Computed values

When F5FeIn (Immm, No. 71) is calculated with r²SCAN+U, the avg. Bader charge (Fe) is 1.62 e, the avg. Bader charge (In) is 2.25 e and the avg. Bader charge (F) is -0.77 e.

We ran r2SCAN on C2MnSc (P63/mmc, No. 194) and found that its avg. Bader charge (Sc) is 1.70 e, its avg. Bader charge (Mn) is 0.92 e and its avg. Bader charge (C) is -1.31 e.

When BaO6RuTe (P312, No. 149) is calculated with r2SCAN, the avg. Bader charge (Ba) is 1.72 e, the avg. Bader charge (Ru) is 1.89 e, the avg. Bader charge (Te) is 3.30 e and the avg. Bader charge (O) is -1.15 e.

We ran r2SCAN on CHfNTi (R3m, No. 160) and found that its avg. Bader charge (Hf) is 2.08 e, its avg. Bader charge (Ti) is 1.83 e, its avg. Bader charge (C) is -2.06 e and its avg. Bader charge (N) is -1.86 e.